Computed values

At the vdW-DF3-opt2 level, Cu3 Ge2 Sc3 Si1 [P-62m, hexagonal] shows an electronic DOS in a window of about ±0.2 eV centered on the Fermi energy of 0.186 states/eV per atom. At the HSE06 level, a B1 Fe2 Rh6(111) slab [Fm-3m, cubic] (8.9 Å thick) shows an electronic DOS in a window of about ±0.2 eV centered on the Fermi energy of 0.393 states/eV per atom, a degree of spin polarisation around EF of 0.73 % and a largest single-site spin moment (m_max) of 3.800 μ_B. According to HISS, PdAgSn4 [P4/mmm] has an electronic DOS in a window of about ±0.2 eV centered on the Fermi energy of 0.317 states/eV per atom. According to BEEF-vdW, the (101) surface of Nb3B2 [P4/mbm] (5.8 Å film) has an electronic DOS in a window of about ±0.2 eV centered on the Fermi energy of 0.690 states/eV per atom. At the LDA level, the (11-20) surface of In2TeSe [R-3m] (6.4 Å film) shows an electronic DOS in a window of about ±0.2 eV centered on the Fermi energy of 0.471 states/eV per atom. According to r²SCAN, a Sb1 Ti3(111) slab [Pm-3m, cubic] (9.5 Å thick) has an electronic DOS in a window of about ±0.2 eV centered on the Fermi energy of 1.153 states/eV per atom. According to r2SCAN+SOC, a Mg4 Pt5 Y1(101) slab [P4/mmm, tetragonal] (9.8 Å thick) has an electronic DOS in a window of about ±0.2 eV centered on the Fermi energy of 0.339 states/eV per atom. According to r²SCAN, Ir3RhIn4 [I4/mmm] has an electronic DOS in a window of about ±0.2 eV centered on the Fermi energy of 0.476 states/eV per atom. According to r²SCAN, an In2 Ta1 Ti3(10-10) slab [P-3m1, trigonal] (12.1 Å thick) has an electronic DOS in a window of about ±0.2 eV centered on the Fermi energy of 0.949 states/eV per atom. According to PBEsol, a Bi1 Ga1 Ge2(110) slab [I-42d, tetragonal] (10.6 Å thick) has an electronic DOS in a window of about ±0.2 eV centered on the Fermi energy of 0.212 states/eV per atom. At the r2SCAN+SOC level, Au2 Sn1 Sr1 Zn1 [I-4m2, tetragonal] shows an electronic DOS in a window of about ±0.2 eV centered on the Fermi energy of 0.476 states/eV per atom. At the HSE06 level, the (11-20) surface of VMo2CrN4 [P3m1] (5.5 Å film) shows an electronic DOS in a window of about ±0.2 eV centered on the Fermi energy of 0.337 states/eV per atom. At the r2SCAN+SOC level, a Nb4 Ru1 Ta5(110) slab [P4/mmm, tetragonal] (9.1 Å thick) shows an electronic DOS in a window of about ±0.2 eV centered on the Fermi energy of 1.065 states/eV per atom. At the PBEsol level, a (110)-oriented slab of Ni4 Pd1 (approximately 8 Å thick, {210} in cubic notation, with platinum replacing the outermost nickel) shows an electronic DOS in a window of about ±0.2 eV centered on the Fermi energy of 1.562 states/eV per atom, a degree of spin polarisation around EF of -69.38 % and a largest single-site spin moment (m_max) of 0.835 μ_B. At the r²SCAN level, a Mo4 Nb3 W4(100) slab [C2/m, monoclinic] (14.3 Å thick) shows an electronic DOS in a window of about ±0.2 eV centered on the Fermi energy of 0.556 states/eV per atom. At the r²SCAN level, an ordered Hf0.4Zr0.6N(001) slab [I4/mmm, tetragonal] (11.3 Å thick) shows an electronic DOS in a window of about ±0.2 eV centered on the Fermi energy of 0.326 states/eV per atom. At the PBEsol level, As1 Pd4 [P-42_1c, tetragonal] shows an electronic DOS in a window of about ±0.2 eV centered on the Fermi energy of 0.579 states/eV per atom. According to HSE06, the (0001) surface of Mg2In7 [P-31m] (14.4 Å film) (remark: doubtful) has an electronic DOS in a window of about ±0.2 eV centered on the Fermi energy of 0.362 states/eV per atom. According to WC, an Y2C electride(11-20) slab [R-3m, rhombohedral] (10.7 Å thick) has an electronic DOS in a window of about ±0.2 eV centered on the Fermi energy of 0.884 states/eV per atom. At the r2SCAN-L level, the (10-11) surface of Ta10Ge7 [P-31m] (8.4 Å film) shows an electronic DOS in a window of about ±0.2 eV centered on the Fermi energy of 0.490 states/eV per atom. According to vdW-DF-C09, a B3 Nb2(001) slab [Cmcm, orthorhombic] (9.3 Å thick) has an electronic DOS in a window of about ±0.2 eV centered on the Fermi energy of 0.309 states/eV per atom. At the PBEsol level, the (110) surface of K2VBr6 [C2/m] (11.7 Å film) shows an electronic DOS in a window of about ±0.2 eV centered on the Fermi energy of 0.736 states/eV per atom, a degree of spin polarisation around EF of 100 % and a largest single-site spin moment (m_max) of 1.050 μ_B. At the r²SCAN level, the (110) surface of MgHf3Pt2 [Pmc21] (7.8 Å film) shows an electronic DOS in a window of about ±0.2 eV centered on the Fermi energy of 0.762 states/eV per atom. According to HSE06, a (10-10)-oriented slab of Pt (~10 Å thick, outermost Pt replaced by Ir) (remark: doubtful) has an electronic DOS in a window of about ±0.2 eV centered on the Fermi energy of 1.019 states/eV per atom. At the r2SCAN+rVV10 level, an Ir1 Ni2(001) slab [I4/mmm, tetragonal] (20.6 Å thick) shows an electronic DOS in a window of about ±0.2 eV centered on the Fermi energy of 1.606 states/eV per atom. According to r²SCAN, an Au2 Ca1 Sr1 Zn2(11-20) slab [P-3m1, trigonal] (6.8 Å thick) (remark: doubtful) has an electronic DOS in a window of about ±0.2 eV centered on the Fermi energy of 0.623 states/eV per atom. At the r²SCAN level, an Al1 Y2(001) slab [Pnma, orthorhombic] (14.1 Å thick) shows an electronic DOS in a window of about ±0.2 eV centered on the Fermi energy of 0.935 states/eV per atom. At the HSE12 level, an Au1 Pd4 Sc5(101) slab [P4/mmm, tetragonal] (12.8 Å thick) shows an electronic DOS in a window of about ±0.2 eV centered on the Fermi energy of 0.453 states/eV per atom. According to rVV10, the (110) surface of PtNi4Cu4 [I4/mmm] (10.7 Å film) has an electronic DOS in a window of about ±0.2 eV centered on the Fermi energy of 1.329 states/eV per atom. According to r²SCAN, Mo5 Nb1 Ta2 [I4/mmm, tetragonal] has an electronic DOS in a window of about ±0.2 eV centered on the Fermi energy of 0.510 states/eV per atom. At the r²SCAN level, a Mg3 Sr4 Zn2(110) slab [C2/m, monoclinic] (17.0 Å thick) shows an electronic DOS in a window of about ±0.2 eV centered on the Fermi energy of 0.822 states/eV per atom. At the HISS level, a body-centered cubic V(10-10) slab (11.1 Å thick) shows an electronic DOS in a window of about ±0.2 eV centered on the Fermi energy of 0.881 states/eV per atom.